Crystal & Symmetry & System & Functional & Minimum Ge–Te interatomic distance in charge state +2 [angstrom] & off-center displacement of Ge (charge state +2) [angstrom] & Minimum Ge–Te interatomic distance in charge state +1 [angstrom] & off-center displacement of Ge (charge state +1) [angstrom] \\
\hline
zinc-blende CdTe & F-43m & Ge on Cd's site & DD-RSH-CAM & 2.63 & 0.01 & 2.72 & 0.08 \\